Calculated properties

Q: What does harmonic transition-state theory on r2SCAN+rVV10//rev-vdW-DF2 give for the elementary step CH3OH* → CH2OH* + H* on EtCp-covered Ru(0001) (1.3 EtCp nm⁻²) (supercell area of 1.59 nm²) (remark: the same calculation in rev-vdW-DF2 missed its lab check on clean surfaces' barriers; any barrier to entering the layer is left out)?
A: The base-10 logarithm of the reaction probability per incident gas molecule at 300 °C, if not blocked by the layer is -2.7.

Q: What does transition-state theory on optB88-vdW//r2SCAN+rVV10 (no better than guessing on published processes) give for the initial uptake of MoCl5 after the inhibitor pyrrole (100 Pa; a layer with a one-molecule gap in each cell wherever it stays) on bare TiN(100) vs. a-SiO2, σ(OH) = 4.1 nm⁻² (P_prec = 10 Pa) (remark: r2SCAN+rVV10 missed its lab check on sticking probabilities; first steps on ideal surfaces, not a film's selectivity; one patch of a glass that a learned potential made; the limits are for a further step that takes 1 s or no time; the slab has a lower form; this approach missed its lab check on selectivity; uptake on SiO2 is rough; uptake on TiN(100) may be too high)?
A: The lower limit of log10 of the uptake rate on TiN(100) over that on SiO2 at 550 °C is -0.6 and the upper limit of the common logarithm of the ratio of the uptake rate on the (100) surface of TiN to that on SiO2 at 550 °C is 1.0.

Task: estimate the scalar-relativistic PBE0 result for a neutral Sr atom interacting with a neutral Sn atom in vacuum (head-on impact, CM-frame energies, lowest electronic state obtained) (remark: not checked against measurements).
Answer: minimum interatomic separation R_min in a collision at 1 eV 2.383 Å, minimum interatomic separation R_min in a collision at 3 eV 2.175 Å, minimum interatomic separation R_min in a collision at 10 eV 1.847 Å, minimum interatomic separation R_min in a collision at 30 eV 1.542 Å, minimum interatomic separation R_min in a collision at 100 eV 1.214 Å and minimum interatomic separation R_min in a collision at 300 eV 0.940 Å

Q: What does HSE06 ΔSCF on r2SCAN+rVV10 geometries give for a C atom (in C5H9N2, which has no bond to the surface; bonded to H, C and N; one of 2 alike) of reacted 1,3-dimethylimidazol-2-ylidene (turned into C5H9N2 (with H from the slab, with no bond to the surface)) on H/Si0.5Ge0.5(100)-(2×1) with two H per dimer, one on each atom (coverage 0.82 × 10¹⁴ cm⁻²) (remark: one random arrangement of the alloy; other products may be lower)?
A: The binding energy E_b of the carbon 1s level with respect to the vacuum level of the surface without adsorbates (calibrated to one measured line) is 290.31 eV.

Q: What does DFT-HSE06 give for Ti on Ga's site in zinc-blende GaAs (F-43m) (with the pure elements as reservoirs) (remark: a hybrid suits this metal reservoir poorly; not checked against measurements)?
A: The formation energy ΔE_f with the Fermi level at the center of the bandgap is 0.35 eV, the ground-state defect charge for E_F − E_V = E_g/2 is 0.00 e, the formation energy at the VBM for charge state +1 is 0.08 eV, the formation energy at the VBM for charge state 0 is 0.35 eV and the formation energy at the VBM for charge state -1 is 1.55 eV.

Task: estimate the ωB97M-V/SMD//B3LYP-D4 with no outer waters result for the aqueous conversion of [CaF(OH)(H2O)6] (distorted square antiprismatic, singlet) to [CaF(OH)(H2O)5] (capped trigonal prismatic, singlet) (balanced by liquid water) (remark: not checked against measurements).
Answer: ΔG⦵ at 25 °C -9.1 kJ/mol

Task: estimate the DFT-r2SCAN result for a free-standing 0.78 nm thick (111) film of IrAl (Pm-3m) (9 atomic layers, both faces Al-terminated) (remark: this method missed its lab check on elements' work functions).
Answer: workfunction ϕ 4.77 eV

Task: estimate the PBE0-D3(BJ)//ωB97X-D3(BJ) result for gaseous Mo(NtBu)(NMe2) (name: (tert-butylimido)(dimethylamido)molybdenum) (remark: the doublet is spin-contaminated, so the true gap may differ much).
Answer: electronic energy of the S = 1/2 state relative to the S = 3/2 state 0.62 eV

Task: estimate the r2SCAN+rVV10 result for wurtzite Ga0.75Sc0.25N with B on 4.17% of the cation sites (stress-free, one quasi-random Ga34Sc12B2N48 cell).
Answer: mean Bader charge on Ga atoms 1.64 e, mean Bader charge on Sc atoms 1.89 e, mean Bader charge on B atoms 2.18 e and mean Bader charge on N atoms -1.73 e

Task: estimate the r2SCAN+rVV10 result for Hf on Zn's site in ZnTe (F-43m).
Answer: Bader charge of the Hf atom in charge state +2 1.82 e, Bader charge of the Hf atom in charge state +1 1.59 e, Bader charge of the Hf atom in charge state -1 1.46 e and Bader charge of the Hf atom in charge state -2 1.51 e

Q: What does DFT-PBEsol give for Ru_Al in α-Al2O3 (defect charge of -1)?
A: The Ru self-force constant along the softest principal axis is 34.5 eV/Å², the on-site force constant of Ru along the intermediate principal axis is 35.7 eV/Å² and the on-site IFC of Ru (stiffest axis) is 35.7 eV/Å².

Q: What does rev-vdW-DF2 give for the band of the skeletal bend at Mo bonded to five C and O (mixed with the skeletal bend at O bonded to C and Hf; the highest in wavenumber of 3 such; one mode per cell) at the reacting site after the step Mo(CO)6 → Mo(CO)5* + CO on hydroxyl-terminated monoclinic HfO2(-111) with 2.3 terminal and 2.3 bridged OH per nm² (1.3 nm² surface cell) (remark: such values missed their lab check in r2SCAN+rVV10; the product may have lower forms)?
A: The ω_harm is 632 1/cm.

Task: estimate the HSE06-D3(BJ)//r2SCAN+rVV10 with a ωB97M-V cluster correction result for the reaction Ge2H6(g) → GeH3* + GeH3* (dissociative adsorption; GeH3 goes to the Sn atom and GeH3 to the Ge atom) at the two atoms of one dimer (bare Ge and bare Sn) on 2×1-reconstructed Ge(001), otherwise H-terminated (2.56 nm² supercell) (remark: not checked against measurements).
Answer: E_ads before reaction (negative = bound) -0.67 eV

Q: What does LAK on r2SCAN geometries give for an In atom (neighbours O at 2.13, 2.13, 2.14, 2.15, 2.34 and 2.35 Å; nearest metal Zn at 2.97 Å; 4.88 Å from the defect) at an O vacancy (charge +1; the missing O was bonded to 2 Ga and 1 Zn; nearest metals Ga at 1.8 Å, Zn at 2.1 Å, Ga at 2.5 Å, In at 3.4 Å and In at 3.7 Å) in a-InGaZnO4 (low density, 5.24 g/cc) (remark: a learned potential made the glass; this form is never the stable one in HSE06)?
A: The integrated s spin density within the atom's PAW sphere is 0.002 electrons, the p spin population ρ_p inside the atom's PAW sphere is 0.001 electrons and the spin-up minus spin-down d occupation in the atom's PAW sphere is 0.000 electrons.

Q: What does ωB97M-V//ωB97X-D3(BJ) give for the gas-phase protolysis Si(CH3)3(N(CH3)2) + CH3OH → Si(CH3)2(N(CH3)2)(OCH3) + CH4?
A: The ΔH_r(T = 298 K) is -120.9 kJ/mol, the Gibbs free energy change for the reaction at 100 °C and 1 bar is -113.3 kJ/mol, the Gibbs free energy change for the reaction at 200 °C and 1 bar is -110.6 kJ/mol, the Gibbs free energy change for the reaction at 300 °C and 1 bar is -107.8 kJ/mol and the Gibbs free energy change for the reaction at 400 °C and 1 bar is -104.8 kJ/mol.

Task: estimate the PBEsol ΔSCF on HSE06 geometries result for a Hf atom (bonded to 5 O at 1.93 to 2.25 Å; 2.4 Å from the defect's centre; 0.5 Å into the amorphous HfO2 from the interface) at an O vacancy with added 2 H (charge +4; 1.2 Å into the amorphous InGaZn4O7 from the interface) in a stack of amorphous HfO2 on amorphous InGaZn4O7 (remark: atoms' shifts narrowly missed their lab check; one small model of the interface; includes a wider rearrangement of the stack; the passivant doesn't stay bonded at the defect; the frozen core made Hf's shifts 21% too large in test molecules).
Answer: Hf 4f binding energy shift relative to the average inside the defect-free amorphous HfO2 0.65 eV, Hf 4f initial-state shift with respect to the average binding energy in the interior of the amorphous HfO2 without the defect 0.69 eV and final-state relaxation component of the hafnium 4f photoemission shift from the average line inside the amorphous HfO2 before the defect is introduced -0.04 eV

Q: What does r2SCAN on HSE06 geometries give for N on O's site next to interstitial H in HfSiO4 (I41/amd) (charge +1, spin 1/2, about C1 symmetry, nucleus: O with 1 Si at 1.64 Å and 2 Hf at 2.12 to 2.31 Å, 2.77 Å from the atom with the most spin) (remark: this charge is never the stable one; the sign means little, as η is near 1)?
A: The C_Q(¹⁷O) is -2.77 MHz.

Q: What does DFT-r2SCAN give for Pt (Fm-3m) (in shear on (111) along [11-2], other stresses relaxed) (remark: a lower, probably false magnetic state was set aside)?
A: The small-strain shear modulus is 45 GPa.

Q: What does DD-r2SCAN give for a N_O-N_O pair in anatase (TiO2) (ground-state structure at each charge state q) (remark: the pair may not be bound; its two charges lie on unlike sites or axes; not checked against measurements)?
A: The charge-state transition level (2+/2−) referenced to the VBM is 3.06 eV, the pressure dependence of the (+2/-2) level above E_V, d(E_T − E_V)/dP is -13 meV/GPa and the pressure coefficient of the energy separation from the (+2/-2) level up to the CBM is 11 meV/GPa.

Task: estimate the CCSD(T)//ωB97X-D3(BJ) result for the gas-phase ion-pair formation e⁻ + Cp → C5H4⁺ (SMILES [C]1C=CC=C1) + H⁻ + e⁻ (parent molecule: cyclopentadienyl radical) (remark: not checked against measurements).
Answer: thermochemical onset at 0 K 12.73 eV

Task: estimate the DD-PBE0 on HSE06 geometries result for Ta_i in 4H-SiC (4H polytype, charge 0, spin 1/2, about C3v symmetry, nucleus: Si with 4 C at 1.87 to 1.89 Å, 3.68 Å from the atom with the most spin, mean of 3 alike).
Answer: net unpaired spin inside the atomic Voronoi polyhedron 0.005 electrons

Task: estimate the rev-vdW-DF2//r2SCAN+rVV10 result for the removal of one surface atom as CuI2(g) on clean Cu(110) surface after uptake of 5.6 I atoms/nm² (0.72 nm² supercell) (remark: not checked against measurements; an upper bound).
Answer: E_rem, lowest value among the sites found, any ligands sourced from the surface 4.63 eV

Q: What does rev-vdW-DF2 give for the elementary step *Ir(CH2CHCH2)(CO)3 + *H → *Ir(CO)3 + *CH3CHCH2 on the Si-terminated (011) surface of IrSi (b < a < c setting) (remark: this method missed its lab check; a much lower path may exist; DFT didn't follow the whole path)?
A: The E_a relative to separately adsorbed reactants is 1.71 eV.

Q: What does LAK give for RhSi (Pnma) (r2SCAN structure, axes b < a < c)?
A: The average Fermi velocity is 3.73 ×10⁵ m/s.